Calculated properties

| compound | space group | system | method | remark | result |
|---|---|---|---|---|---|
| ordered La4Ge2.5Sn0.5 | I-4 | neutral native germanium interstitial, 28-atom cell | HSE | - | density of states within about 0.4 eV of the Fermi energy 0.337 states/eV per atom |
| BaIn2S2Se2 | Cccm | neutral selenium vacancy, 28-atom cell | HSEsol | - | theoretical widest DOS gap near the Fermi level E_F 1.624 eV; theoretical highest occupied to lowest unoccupied eigenvalue gap 1.624 eV |
| La3Y2LuO9 | P3m1 | neutral oxygen vacancy (next to 4 La), 45-atom cell, from the pure elements | GGA-PBEsol | - | formation energy E_f 6.47 eV |
| Cu6As2PS7 | Pm | far pair | WC | doubtful: it includes the strain energy of another functional's geometry | pair interaction energy E_int (negative values indicate attraction) -0.058 eV |
| CoPt3 | I4/mmm | - | PBEsol+DMFT | - | max. long-lived d moment (PM state) 1.655 μ_B; largest instantaneous d-shell moment m_inst 1.931 μ_B; quasiparticle mass enhancement factor m*/m_b 3.170 |
| ScTi4In5 | P4/mmm | (101) face, 11.9 Å film | optPBE-vdW | doubtful: it includes the strain energy of another functional's geometry | surface energy 1.41 J m-2 |
| TiS3 (titanium trisulfide) | Cmcm | freestanding sheet, 2 layers | revTPSS | - | E_vac − E_CBM 5.08 eV |
| Ta6PdRhPt4 | I4/mmm | - | LDA (VWN) | - | theoretical band gap 0.00 eV |
| Hf2Nb3TiC6 | C2/m | (100) face, 4.8 Å film | GGA-PBEsol | - | surface energy 3.78 J m-2 |
| W3MoSe3Te5 | P3m1 | antimony incorporated on the tungsten sublattice (next to 6 Se), 1 in 9 | PET-OMat-S (machine-learned potential) | doubtful: it includes the strain energy of another functional's geometry | ΔE_sub 2.71 eV |
| WMoCrC3 | P3m1 | (11-20) face, 7.1 Å film | r²SCAN | - | E_vac − E_F 4.43 eV |
| Mn2TiSe4 | Cm | (010) surface, 8.7 Å film | HISS | - | theoretical band gap 0.00 eV |
| gamma-H4NI | - | freestanding sheet, 1 layer | rVV10 | - | hole effective mass (harmonic mean over directions) 5.522 m_e |
| Zr2Co3Al | P63/mmc | (10-10) face, 13.1 Å film | r2SCAN+rVV10 | - | surface energy 2.74 J m-2 |
| SrTeO4 (strontium tellurate) | P2/c | - | BEEF-vdW | - | transverse elastic wave velocity in the polycrystal 2.382 km s⁻¹; Debye temperature Θ_D from the average sound velocity 320.5 K |
| CoAuAgSn2 | P3m1 | (11-20) face, 4.3 Å film | LDA | doubtful: it includes the strain energy of another functional's geometry | surface energy 1.03 J m-2 |